First-principles data

[WC] CoNiSi4 (R-3m), neutral point defect O_i, 24-atom host supercell: density of states within about 0.4 eV of the Fermi level = 0.178 states/eV per atom
[PBE] ordered W0.25Mo0.75C (P63/mmc), point defect O_C (next to 6 Mo), on 1 of 16 sublattice sites: density of states within about 0.4 eV of the Fermi level = 0.304 states/eV per atom
[r2SCAN] Zr2CSn MAX phase (P63/mmc), point defect Ga_Sn, doped with 25% gallium: density of states within about 0.4 eV of the Fermi level = 0.332 states/eV per atom
[r2SCAN] MgHfB4 (Pmmm), point defect Ti_Hf, doped with 25% titanium: density of states within about 0.4 eV of the Fermi level = 0.216 states/eV per atom
[PBE+D3(BJ)] Ag5Pb2O6 (P-31m), point defect As_Pb, doped with 16.7% arsenic: density of states within about 0.4 eV of the Fermi level = 0.142 states/eV per atom
[PBEsol] RhCoAl2 (P4/mmm), point defect Zn_Co, doped with 25% zinc: density of states within about 0.4 eV of the Fermi level = 0.463 states/eV per atom, spin polarisation near the Fermi level = 3.11 %, net spin moment of the cell = 0.942 μB, largest spin moment on one atom = 0.356 μB
[PBE+D3(BJ)] ordered ZrS1.5Te0.5 (P3m1): density of states within about 0.4 eV of the Fermi level = 0.519 states/eV per atom
[optB88-vdW] PdNiSi4 (R-3m), neutral point defect C_i, 24-atom host supercell: density of states within about 0.4 eV of the Fermi level = 0.297 states/eV per atom
[r2SCAN] TiMoTe4, point defect Bi_Ti in a sheet, doped with 25% bismuth: density of states within about 0.4 eV of the Fermi level = 0.539 states/eV per atom
[r2SCAN] calcium diazenide (I4/mmm), point defect O_N, on 1 of 16 sublattice sites: density of states within about 0.4 eV of the Fermi level = 0.454 states/eV per atom
[PBE] LuSc3Os8 (P3m1): density of states within about 0.4 eV of the Fermi level = 0.920 states/eV per atom, energy of mixing from LuOs2 and ScOs2 in the P63/mmc structure = 1.347 meV/atom
[PBEsol] Ir7Pt (Cmmm), neutral point defect V_Pt, 32-atom host supercell: density of states within about 0.4 eV of the Fermi level = 1.013 states/eV per atom
[GFN1-xTB (tight binding)] R8 Ge (R-3), Ga substituting for Ge (site 2 of 2), 1 in 32: density of states within about 0.4 eV of the Fermi level = 0.167 states/eV per atom
[r2SCAN] TaNbC (P3m1), neutral point defect Ta_i, 27-atom host supercell: density of states within about 0.4 eV of the Fermi level = 0.372 states/eV per atom
[LDA] tetragonal tin monoxide: density of states within about 0.4 eV of the Fermi level = 0.042 states/eV per atom
[WC] Ta3Si2Ge4 (C2): density of states within about 0.4 eV of the Fermi level = 0.312 states/eV per atom
[revPBE+D3(BJ)] AuAg9In2 (P4/mmm), neutral point defect Au_i, 24-atom host supercell: density of states within about 0.4 eV of the Fermi level = 0.268 states/eV per atom
[BLYP] MgRuSn4 (I4/mcm), point defect Zn_Mg, on 1 of 4 sublattice sites (remark: doubtful): density of states within about 0.4 eV of the Fermi level = 0.248 states/eV per atom
[LDA] ScBSe3 (I-4m2), Si substituting for B, under -1.5% of biaxial strain in the (001) plane (on the ordered crystal's own axes), 1 in 5: density of states within about 0.4 eV of the Fermi level = 0.176 states/eV per atom
[optB88-vdW] ZrWN2 (P-6): density of states within about 0.4 eV of the Fermi level = 0.164 states/eV per atom
[rSCAN] ReSnS2Te2 (Imm2): density of states within about 0.4 eV of the Fermi level = 0.369 states/eV per atom
[LDA] MnFe5Se6 (P-3m1), point defect In_Fe (site 2 of 3), doped with 6.67% indium (remark: doubtful): density of states within about 0.4 eV of the Fermi level = 0.967 states/eV per atom, spin polarisation near the Fermi level = -20.37 %, net spin moment of the cell = 23.55 μB, largest spin moment on one atom = 3.025 μB
[PBE] LaRu2Si2 (I4/mmm), neutral point defect Si_Ru, 25-atom host supercell: density of states within about 0.4 eV of the Fermi level = 0.557 states/eV per atom
[LDA+SOC] In2AlAsSb2 (P3m1): density of states within about 0.4 eV of the Fermi level = 0.070 states/eV per atom
[PBEsol] ordered Hf0.8Zr0.2N (R-3m), neutral point defect C_i, 30-atom host supercell: density of states within about 0.4 eV of the Fermi level = 0.281 states/eV per atom
[PBEsol] Hf2ZrW2N5 (Imm2): density of states within about 0.4 eV of the Fermi level = 0.322 states/eV per atom
[PBE] LaSe (Immm): density of states within about 0.4 eV of the Fermi level = 0.613 states/eV per atom, Drude plasma energy (mean over directions) = 5.293 eV, resistivity times mean free path, ρλ (mean over directions) = 11.98 10⁻¹⁶ Ω m²
[rSCAN] Ti5Si3 (P63/mcm), Ge substituting for Si, 8.33% Ge: density of states within about 0.4 eV of the Fermi level = 0.629 states/eV per atom
[r²SCAN+rVV10] NiMn (P4/mmm), point defect Cu_Ni, on 1 of 18 sublattice sites: density of states within about 0.4 eV of the Fermi level = 0.619 states/eV per atom, net spin moment of the cell = 0.004 μB, largest spin moment on one atom = 3.323 μB
[PBEsol] PtPd2 (P-3m1), point defect Pb_Pt, doped with 25% lead (remark: doubtful): density of states within about 0.4 eV of the Fermi level = 1.175 states/eV per atom
[PBE+D3] LiHg3 (P63/mmc), at a (0001) biaxial strain of +1.2%: density of states within about 0.4 eV of the Fermi level = 0.281 states/eV per atom
[PBEsol] AgAl (R-3m): density of states within about 0.4 eV of the Fermi level = 0.337 states/eV per atom